Computed values

Task: estimate the DFT (LDA) result for a neutral Sr-on-Ti antisite in Sr2TiTaO6 (Fm-3m) (40-atom cell, from the pure elements) (remark: doubtful: it includes the strain energy of another functional's geometry).
Answer: defect formation energy 4.60 eV

Q: What does DFT (r2SCAN) give for a neutral missing Ru atom in ScZrRu$_{2}$ (Fm-3m) (32-site supercell, all Δμ = 0 relative to the elemental phases)?
A: The defect formation energy is 2.08 eV.

Q: What does DFT (PBEsol) give for a neutral missing P atom in Cd$_{2}$Sn$_{2}$PSb$_{3}$ (C2) (32-site supercell, all Δμ = 0 relative to the elemental phases)?
A: The defect formation energy is 1.34 eV.

Q: What does MACE-MPA-0 (machine-learned potential) give for a neutral Li-on-Na antisite in NaLiTa$_{2}$S$_{4}$ (P-3m1) (72-site supercell, all Δμ = 0 relative to the elemental phases)?
A: The defect formation energy is -0.12 eV.

Task: estimate the r2SCAN+SOC result for a neutral Pd vacancy (next to 5 Pd, 8 Zn and 1 Zr) in ZrPd4Zn5 (P4/mmm) (40-atom cell, from the pure elements).
Answer: defect formation energy 1.56 eV

Task: estimate the DFT (r2SCAN) result for a neutral missing Sn atom in Zn$_{2}$SnSe$_{4}$ (P-42m) (28-site supercell, all Δμ = 0 relative to the elemental phases).
Answer: defect formation energy 2.88 eV

Task: estimate the DFT (PBEsol) result for a neutral missing Rh atom (site 4 of 4) in Ti$_{2}$IrRh$_{9}$ (P4/mmm) (48-site supercell, all Δμ = 0 relative to the elemental phases).
Answer: defect formation energy 2.58 eV

Task: estimate the hybrid DFT (HSE06) result for a neutral native O interstitial in SrMnAsO$_{6}$ (P312) (27-site supercell, all Δμ = 0 relative to the elemental phases) (remark: doubtful: it includes the strain energy of another functional's geometry).
Answer: defect formation energy -0.32 eV

Task: estimate the r2SCAN+SOC result for a neutral missing Zn atom (4-fold site) in La$_{2}$Cu$_{4}$Zn$_{3}$Ga (P-4m2) (30-site supercell, all Δμ = 0 relative to the elemental phases) (remark: doubtful: it includes the strain energy of another functional's geometry).
Answer: defect formation energy 1.05 eV

Q: What does DFT (PBEsol) give for a neutral H interstitial defect in Nb$_{8}$Pd (I4/mmm) (Pd-rich case, periodic cell with 27 atoms)?
A: The defect formation energy is -0.37 eV.

Q: What does DFT (PBEsol) give for a neutral Pd-on-P antisite in CrPt$_{4}$PdP (P4/mmm) (28-site supercell, all Δμ = 0 relative to the elemental phases)?
A: The defect formation energy is 2.97 eV.

Task: estimate the DFT (LDA) result for a neutral Ti-on-Hf antisite in a sheet of HfTiSSe$_{3}$ (36-site supercell, all Δμ = 0 relative to the elemental phases) (remark: doubtful: it includes the strain energy of another functional's geometry).
Answer: defect formation energy 0.74 eV

Task: estimate the mBEEF result for a neutral missing Au atom in AuInSb (P3m1) (27-site supercell, all Δμ = 0 relative to the elemental phases) (remark: doubtful: it includes the strain energy of another functional's geometry).
Answer: defect formation energy 0.87 eV

Task: estimate the AM05 result for a neutral Al-on-In antisite (site 2 of 4) in In$_{7}$AlSb$_{8}$ (Amm2) (32-site supercell, all Δμ = 0 relative to the elemental phases) (remark: doubtful: it includes the strain energy of another functional's geometry).
Answer: defect formation energy -0.01 eV

Task: estimate the DFT (LDA) result for a neutral Al-on-Ga antisite (9-fold site) in Sc$_{4}$Ga$_{5}$Al (P4/m) (30-site supercell, all Δμ = 0 relative to the elemental phases) (remark: doubtful: it includes the strain energy of another functional's geometry).
Answer: defect formation energy 0.48 eV

Q: What does hybrid DFT (HSE06) give for a neutral missing Ca atom (next to 10 Al and 3 Pd) in Ca$_{2}$PdCuAl$_{4}$ (Amm2) (32-site supercell, all Δμ = 0 relative to the elemental phases) (remark: doubtful: it includes the strain energy of another functional's geometry)?
A: The defect formation energy is 2.64 eV.

Task: estimate the r2SCAN+SOC result for a neutral Bi-on-Mg antisite (10-fold site) in Mg6AuBi2 (P-62m) (27-atom cell, from the pure elements) (remark: doubtful: it includes the strain energy of another functional's geometry).
Answer: defect formation energy 1.56 eV

Task: estimate the DFT (r2SCAN) result for a neutral Ge vacancy (site 2 of 2) in LaGe2NbO8 (I-4) (60-atom cell, from the pure elements).
Answer: defect formation energy 8.45 eV

Task: estimate the SevenNet-l3i5 (machine-learned potential) result for a neutral Mo-on-W antisite (next to 6 Se) in W$_{3}$MoSe$_{6}$Te$_{2}$ (Imm2) (24-site supercell, all Δμ = 0 relative to the elemental phases) (remark: doubtful: it includes the strain energy of another functional's geometry).
Answer: defect formation energy -0.37 eV

Task: estimate the DFT (r2SCAN) result for a neutral missing Nb atom in NbV$_{2}$Ga$_{2}$ (C2/m) (30-site supercell, all Δμ = 0 relative to the elemental phases).
Answer: defect formation energy 2.33 eV

Task: estimate the hybrid DFT (HSE06) result for a neutral Ca interstitial in Ca2Ni2GaC (Immm) (24-atom cell, from the pure elements) (remark: doubtful: it includes the strain energy of another functional's geometry).
Answer: defect formation energy 2.59 eV

Q: What does DFT (r2SCAN) give for a neutral Mo-on-Ta antisite (next to 2 Mo, 2 Ta and 4 W) in Ta$_{3}$W$_{3}$Mo$_{2}$ (Amm2) (32-site supercell, all Δμ = 0 relative to the elemental phases)?
A: The defect formation energy is -0.06 eV.

Task: estimate the PET-OMAD-S (machine-learned potential) result for a neutral missing Sb atom (site 3 of 3) in In$_{2}$GaAl$_{3}$Sb$_{6}$ (P1) (36-site supercell, all Δμ = 0 relative to the elemental phases).
Answer: defect formation energy 2.65 eV

Q: What does PET-MAD-S 1.6 (machine-learned potential) give for a neutral missing Ge atom (site 4 of 6) in Ge$_{6}$SSe$_{4}$Te (P1) (24-site supercell, all Δμ = 0 relative to the elemental phases)?
A: The defect formation energy is 0.05 eV.

Q: What does DFT (r2SCAN) give for a neutral missing Ta atom in TaIrRhZn (I-4m2) (32-site supercell, all Δμ = 0 relative to the elemental phases)?
A: The defect formation energy is 3.86 eV.

Task: estimate the r2SCAN+SOC result for a neutral Ga-on-P antisite (site 1 of 3) in InGa$_{6}$P$_{3}$Sb$_{4}$ (Cm) (42-site supercell, all Δμ = 0 relative to the elemental phases) (remark: doubtful: it includes the strain energy of another functional's geometry).
Answer: defect formation energy 1.31 eV

Q: What does r2SCAN+D3(BJ) give for a neutral missing N atom (next to 4 Hf and 2 Sc) in ScHf$_{3}$N$_{4}$ (Pm-3m) (32-site supercell, all Δμ = 0 relative to the elemental phases)?
A: The defect formation energy is 4.43 eV.

Task: estimate the DFT (PBEsol) result for a neutral missing La atom in La$_{4}$RhPd (P4/mcc) (24-site supercell, all Δμ = 0 relative to the elemental phases).
Answer: defect formation energy 1.41 eV

Task: estimate the DFT (PBEsol) result for a neutral H interstitial defect in Ta$_{3}$W$_{2}$ (I4/mmm) (W-rich case, periodic cell with 25 atoms).
Answer: defect formation energy -0.41 eV

Q: What does SCAN give for a neutral missing Zn atom in Cd$_{2}$ZnSeTe$_{2}$ (I-4m2) (30-site supercell, all Δμ = 0 relative to the elemental phases) (remark: doubtful: it includes the strain energy of another functional's geometry)?
A: The defect formation energy is 2.75 eV.

Q: What does DFT (PBEsol) give for a neutral Te vacancy (site 2 of 2) in Ge4SeTe3 (Pm) (32-atom cell, from the pure elements)?
A: The defect formation energy is 2.07 eV.

Task: estimate the DFT (r2SCAN) result for a neutral Mg-on-Rh antisite in SrMg$_{2}$Rh (R3m) (32-site supercell, all Δμ = 0 relative to the elemental phases).
Answer: defect formation energy 1.68 eV